Calculated properties

crystal & space group & case & functional & remark & result \\
\hline
KNaPdAs$_2$ & Cmcm, #63 & - & rev-vdW-DF2 & doubtful: it includes the strain energy of another functional's geometry & enthalpy of formation -0.5 eV per atom \\
Cs$_2$VF$_4$(001) surface & I4/mmm, #139 & slab thickness = 7.3 Å & vdW-DF-C09 & not the ground state & maximum atom-resolved spin moment 2.698 μ_B \\
LiTaCoGa & F-43m, #216 & - & MACE-MPA-0 (machine-learned potential) & - & bulk modulus 176 GPa \\
Ir4Al2InSn3 & Pm & - & HSE06 & - & density of states N(E) averaged over approximately E$_F$ ± 0.4 eV 0.249 states/eV per atom; ΔH$_{mix}$ relative to Ir$_4$In$_3$Sn$_3$ (P2/m) and Ir$_4$Al$_3$Sn$_3$ (P2/m) -4.951 meV atom⁻¹ \\
Ni$_6$BSi$_2$ & P31m, #157 & Ga at the Si position (Ga$_{\mathrm{Si}}$), site fraction 1/6 & r²SCAN+SOC & - & substitution energy E$_{sub}$ 0.7 eV \\
Mg$_5$Ni & P4/mmm, #123 & - & EAM (force field) & doubtful: it relaxed to a cell whose proportions differ from the given one's by over 8% & volume 21 Å³/atom \\
Ca$_2$Pt$_2$In$_3$Sn & Cm, #8 & Zn at the In position (Zn$_{\mathrm{In}}$) (next to 5 Ca, 3 In, 3 Pt and 1 Sn), 8.33% Zn-doped & r2SCAN & - & lattice constant a 10.58 angstrom; lattice parameter b 4.419 angstrom; lattice parameter c 7.683 angstrom; mean dopant–neighbour distance over the 12 closest atoms 3.124 angstrom; volume change per atom -0.836 % \\
Au$_6$InBi$_5$ & R32, #155 & - & vdW-DF-cx & doubtful: it includes the strain energy of another functional's geometry & ΔH$_{mix}$ relative to AuBi (P63/mmc) and AuIn (P63/mmc) 6.886 meV atom⁻¹ \\
Zr$_2$PdNi$_3$In$_2$ & P-4m2, #115 & Ti at the Zr position (Ti$_{\mathrm{Zr}}$), site fraction 1/8 & HSE06 & - & substitution energy E$_{sub}$ 0.5 eV \\
chalcopyrite InGaSb$_2$(110) surface & - & slab thickness = 11.2 Å & HSE06 & - & ionisation energy 4.9 eV \\
UFe2P2 & I4/mmm & cobalt incorporated on the iron sublattice, 1/10 substitution & r2SCAN & doubtful & density of states N(E) averaged over approximately E$_F$ ± 0.4 eV 0.655 states/eV per atom; spin polarization near E$_F$ -39.84 %; net spin magnetisation per cell 4.76 μ_B; maximum atom-resolved spin moment 2.150 μ_B \\
Pd$_2$AgSn & P4/mmm, #123 & - & HSE06 & - & density of states N(E) averaged over approximately E$_F$ ± 0.4 eV 0.408 states/eV per atom \\
Sc4TiO4Se4 & C2/m & - & BEEF-vdW & doubtful: it includes the strain energy of another functional's geometry & enthalpy of formation -2.5 eV per atom \\
MgAsP & Pna2$_1$, #33 & - & MACE-MPA-0 (machine-learned potential) & - & volume 25 Å³/atom \\
ZrTiGe & I4/mmm & (001) surface, 14.8 Å film & optB88-vdW & - & density of states N(E) averaged over approximately E$_F$ ± 0.2 eV 1.127 states/eV per atom \\
MgTi$_2$Rh$_3$ & P4/mmm, #123 & neutral Mg monovacancy (V$_{\mathrm{Mg}}$), 24-atom supercell, elemental reference states & HSE06 & doubtful: it includes the strain energy of another functional's geometry & energy of formation 2.3 eV \\
Ti$_2$Ta$_2$C$_3$(001) surface & C2/m, #12 & slab thickness = 5.2 Å & PET-OMAD-S (machine-learned potential) & - & surface energy 2.2 J/m^2 \\
Nb2W2Mo & Fmm2 & (010) surface, 4.5 Å film & BEEF-vdW & - & density of states N(E) averaged over approximately E$_F$ ± 0.2 eV 1.153 states/eV per atom \\
2H-niobium disulfide & P6$_3$/mmc, #194 & Zn at the Nb position (Zn$_{\mathrm{Nb}}$), site fraction 1/8 & GFN1-xTB (tight binding) & doubtful: it relaxed to a cell whose proportions differ from the given one's by over 8% & density of states N(E) averaged over approximately E$_F$ ± 0.4 eV 0.927 states/eV per atom \\
Pd$_3$Se(100) surface & Cmcm, #63 & slab thickness = 7.7 Å & TM & doubtful: it includes the strain energy of another functional's geometry & surface energy 1.7 J/m^2 \\
cubic zirconium nitride & - & O at the N position (O$_{\mathrm{N}}$), site fraction 1/16 & PBEsol & - & density of states N(E) averaged over approximately E$_F$ ± 0.4 eV 0.314 states/eV per atom \\
ZrCr$_6$P$_4$ & P-6m2, #187 & - & HSE06 & - & density of states N(E) averaged over approximately E$_F$ ± 0.4 eV 0.639 states/eV per atom \\
Zr$_2$Te$_5$S & Pm, #6 & - & LDA & - & enthalpy of formation -0.8 eV per atom \\
Y$_4$ZnAl$_3$(110) surface & P4/mmm, #123 & slab thickness = 10.0 Å & PET-OMAD-S (machine-learned potential) & - & surface energy 1.1 J/m^2 \\
Mn$_4$Al$_3$ & - & (001) thin film, approx. thickness: 10 Å, orientation: {100} (parent cubic basis) & r2SCAN & - & computed E$_{gap}$ 0.0 eV \\
HfTiAuCu(110) surface & P4mm, #99 & slab thickness = 11.6 Å & PBEsol & - & workfunction 4.4 eV \\
CaGeO$_3$ (calcium metagermanate) & C2/c, #15 & (001) face, slab thickness = 10.7 Å & revTPSS & doubtful: it includes the strain energy of another functional's geometry & surface energy 0.7 J/m^2 \\
Pd3In & Pmmn & (100) surface, 6.9 Å film & mBEEF & - & workfunction 4.8 eV \\
Ru$_2$Ta$_2$C$_3$ & P-1, #2 & - & HSE06 & - & computed E$_{gap}$ 0.0 eV \\
Hf4Ta4MnRu7 & P-43m & - & HSE06 & - & computed E$_{gap}$ 0.0 eV \\
Ag$_2$HPS$_4$ & P1, #1 & - & HSE06 & - & computed E$_{gap}$ 3.0 eV \\
TiMnRuAl(110) surface & F-43m, #216 & slab thickness = 4.2 Å & PBEsol & doubtful & workfunction 4.5 eV \\